We ran DFT (PBE) on a neutral Ga monovacancy (V<sub>Ga</sub>) (site 2 of 3) in trigonal Ga<sub>3</sub>AlAs<sub>4</sub> (space group P3m1) (32-atom cell, from the pure elements) (remark: doubtful) and found that its formation energy E<sub>f</sub> is 3.10 eV.

We ran PET-OMAD-S+D3(BJ) (machine-learned potential) on neutral interstitial Te (Te<sub>i</sub>) in rhombohedral BiSbSeTe<sub>2</sub> (space group R3m) (35-atom cell, from the pure elements) and found that its formation energy E<sub>f</sub> is 2.15 eV.

We ran MACE-MPA-0 (machine-learned potential) on a neutral Li-on-Mg antisite in Li3Mg3Hg2 (space group P-6m2) (24-atom cell, from the pure elements) and found that its formation energy E<sub>f</sub> is -0.21 eV.

When a neutral Cd monovacancy (V<sub>Cd</sub>) (next to 4 Te) in hexagonal Cd<sub>3</sub>SeTe<sub>2</sub> (space group P6<sub>3</sub>mc) (36-atom cell, from the pure elements) is calculated with PW91 (remark: doubtful: it includes the strain energy of another functional's geometry), the formation energy E<sub>f</sub> is 2.63 eV.

We ran r²SCAN+rVV10 on a neutral interstitial H atom (H<sub>i</sub>) in marcasite FeS<sub>2</sub> (48-atom cell, Fe-rich) (remark: doubtful: it includes the strain energy of another functional's geometry) and found that its formation energy E<sub>f</sub> is 2.31 eV.

When a neutral Be-on-Ge antisite in BeGePAs (space group R3m) (28-atom cell, from the pure elements) is calculated with DFT (PBEsol), the formation energy E<sub>f</sub> is 0.16 eV.

When a neutral Sn-on-Ge antisite (site 1 of 2) in SnGe3O8 (space group Cmmm) (24-atom cell, from the pure elements) is calculated with DFT (PBEsol), the formation energy E<sub>f</sub> is 0.33 eV.

We ran r²SCAN+D4 on a neutral Ga monovacancy (V<sub>Ga</sub>) (site 3 of 3) in rhombohedral Ga<sub>7</sub>P<sub>4</sub>As<sub>3</sub> (space group R3) (42-atom cell, from the pure elements) (remark: doubtful) and found that its formation energy E<sub>f</sub> is 4.69 eV.

When a neutral Hg-on-Te antisite defect (Hg<sub>Te</sub>) (site 2 of 2) in trigonal Hg<sub>3</sub>SeTe<sub>2</sub> (space group P3m1) (24-atom cell, from the pure elements) is calculated with DFT (PBEsol), the formation energy E<sub>f</sub> is 1.35 eV.

We ran PET-OMat-S (machine-learned potential) on a neutral Li monovacancy (V<sub>Li</sub>) in tetragonal LiTiO<sub>2</sub> (space group I4<sub>1</sub>/amd) (32-atom cell, from the pure elements) and found that its formation energy E<sub>f</sub> is 1.48 eV.

We ran PET-OMat-S+D3(BJ) (machine-learned potential) on a neutral Te vacancy in In2Ga2Se3Te (space group P3m1) (under -3% of biaxial strain in the (0001) plane (on the ordered crystal's own axes), 32-atom cell, from the pure elements) and found that its formation energy E<sub>f</sub> is 0.54 eV.

We ran optB86b-vdW on a neutral Se-on-Te antisite defect (Se<sub>Te</sub>) (6-fold site) in triclinic Sb<sub>4</sub>Se<sub>3</sub>Te<sub>3</sub> (space group P-1) (30-atom cell, from the pure elements) (remark: doubtful: it includes the strain energy of another functional's geometry) and found that its formation energy E<sub>f</sub> is -0.38 eV.

We ran PET-OMat-S (machine-learned potential) on a neutral Ta-on-Mo antisite defect (Ta<sub>Mo</sub>) (next to 6 Te) in hexagonal TaMo<sub>3</sub>S<sub>6</sub>Te<sub>2</sub> (space group P-6m2) (36-atom cell, from the pure elements) (remark: doubtful: it includes the strain energy of another functional's geometry) and found that its formation energy E<sub>f</sub> is 0.17 eV.

When a neutral Ge-on-P antisite defect (Ge<sub>P</sub>) in a sheet of MnP<sub>2</sub>GeSe<sub>6</sub> (30-atom cell, from the pure elements) is calculated with DFT (PBEsol), the formation energy E<sub>f</sub> is -0.46 eV.

When a neutral Cl-on-Ca antisite defect (Cl<sub>Ca</sub>) in novgorodovaite (CaCH<sub>2</sub>O<sub>3</sub>Cl) (32-atom cell, from the pure elements) is calculated with DFT (PBEsol), the formation energy E<sub>f</sub> is 10.26 eV.

We ran DFT (PBE) on neutral interstitial Sn (Sn<sub>i</sub>) in trigonal Ge<sub>7</sub>Sn (space group P3m1) (32-atom cell, Ge-rich) (remark: doubtful: it includes the strain energy of another functional's geometry) and found that its formation energy E<sub>f</sub> is 2.36 eV.